| Compound | Space group | System | Method | Remark | Result | measured |
|---|---|---|---|---|---|---|
| TaMnIrAl | F-43m | uniaxial [111] strain of +1.5%, laterally clamped | HSE | - | mean distance to the nearest neighbour 2.632 Å; shortest distance from Ir to its first shell of neighbours 2.633 Å; longest distance from Ir to its first shell of neighbours 2.669 Å | - |
| PtNiS4 | C2/m | - | rVV10 | - | density of states within about 0.2 eV of the Fermi level 0.335 states/eV per atom; shear modulus (Hill average) 33.38 GPa; Young's modulus (Hill average) 83.98 GPa; Poisson's ratio (Hill average) 0.258 | - |
| Ca6ZrSe8 | Fm-3m | - | vdW-DF3-opt1 | - | volume 26.3 Å³/atom | - |
| K2NaSb | F-43m | - | DFT-LDA | - | calculated smallest direct gap 0.910 eV | - |
| Ta3PdZn2 | P4/mmm | - | HSE | - | bulk modulus 179 GPa | - |
| VSnS2Se2 | P-3m1 | - | rVV10 | - | lowest optical phonon at the zone centre (negative if imaginary) 28.41 cm⁻¹ | - |
| TeO2 | Aea2 | - | r2SCAN+rVV10 | - | calculated band gap 0.00 eV | TeO2 (amorphous): optical gap 3.79 eV (bulk glass) |
| HfZrTiSe6 | P312 | - | r2SCAN+D3(BJ) | - | lowest optical phonon at the zone centre (negative if imaginary) 60.10 cm⁻¹ | - |
| Ba2CoAuN | P4/mmm | pressurized to 3 GPa | GGA-PBEsol | - | lowest optical phonon at the zone centre (negative if imaginary) 24.57 cm⁻¹ | - |
| Al5PSb4 | R3m | - | PET-OMat-S (machine-learned potential) | - | elastic constant C44 26.29 GPa; Poisson's ratio (Hill average) 0.266; Vickers hardness (empirical estimate) 4.432 GPa; longitudinal speed of sound in a polycrystal 4.894 km/s; transverse speed of sound in a polycrystal 2.765 km/s; elastic Debye temperature 300.7 K | - |
| TaMoS3Se | P3m1 | - | revTPSS | doubtful: it includes the strain energy of another functional's geometry | formation energy -0.89 eV/atom | - |
| Zr2VN3 | Amm2 | - | GGA-PBEsol | - | longitudinal speed of sound in a polycrystal 8.109 km/s; transverse speed of sound in a polycrystal 4.633 km/s; elastic Debye temperature 692.1 K | - |
| GaAs | P63/mmc | - | r²SCAN | - | bulk modulus 79 GPa | GaAs (phase not stated): bulk modulus 75.5 GPa (298 K, cubic, from single-crystal elastic constants) |
| MgSn2HgTe4 | P2/m | - | PET-OMat-S (machine-learned potential) | without LO-TO splitting | highest zone-center phonon frequency 175 cm-1 | - |
| LaY4Au | P4/mmm | - | SevenNet-0 (machine-learned potential) | - | lowest optical phonon at the zone centre (negative if imaginary) 27.28 cm⁻¹ | - |
| RuNiCu | I4mm | - | rev-vdW-DF2 | - | density of states within about 0.2 eV of the Fermi level 1.251 states/eV per atom; mean Fermi velocity 2.803 10⁵ m/s | - |
| Sc2CuSn | P4/mmm | - | optPBE-vdW | - | formation energy -0.42 eV/atom | - |
| LaNi2Mg | R-3m | - | PBEsol+DMFT | - | largest lasting moment of a d shell in the paramagnet 0.063 μB; largest instantaneous moment of a d shell 0.955 μB; mass enhancement of the quasiparticles 1.262 | - |
| PbSi5C6 | P-4m2 | - | PET-OMat-S (machine-learned potential) | - | bulk modulus 181 GPa | - |
| BeHgS2 | Pmc21 | - | mBJ | - | mean electron effective mass 0.28 m_e | - |
| ordered GaP0.8Sb0.2 | R3m | pressurized to 1.5 GPa | GW (G₀W₀@r2SCAN) | doubtful | calculated band gap 0.80 eV | - |
| YScAu2Ge2 | P3m1 | (0001) biaxial strain, ε = +0.8% | rev-vdW-DF2 | doubtful: the average over energy may be far from the value at the Fermi level itself, and can even change the other way | density of states within about 0.2 eV of the Fermi level 0.267 states/eV per atom | - |
| In2SnTe3S2 | P1 | - | GGA-PBEsol | - | volume 36.0 Å³/atom | - |
| Mn5Mo | C2/m | - | r²SCAN | doubtful | volume 14.2 Å³/atom | - |
| ScAgCd2 | Fm-3m | - | r2SCAN-L | - | volume 20.0 Å³/atom | - |
| SbGa2NAs2 | Imm2 | - | LAK | - | calculated band gap 0.00 eV | - |
| Mg2HgZn2Se5 | I-4m2 | pressurized to 1.5 GPa | GGA-PBEsol | - | lowest optical phonon at the zone centre (negative if imaginary) 25.62 cm⁻¹ | - |
| Fe2Pt | Fd-3m | - | HSE | doubtful | volume 13.3 Å³/atom | - |
| AgInSeTe | Cc | - | mTASK | - | mean electron effective mass 0.11 m_e | - |
| InAl3P2Bi2 | Cmm2 | - | PET-MAD-S 1.6 (machine-learned potential) | - | lowest optical phonon at the zone centre (negative if imaginary) 45.95 cm⁻¹; mean lattice thermal conductivity at 300 K 10.57 W/(m K); mean lattice thermal conductivity at 300 K with a single isotope of each element 10.57 W/(m K) | - |
| SnHgS2 | P-3m1 | - | GGA-PBEsol | - | bulk modulus 24 GPa | - |
| GaAl4Sb2As3 | R3m | - | rev-vdW-DF2 | - | calculated band gap 0.00 eV | - |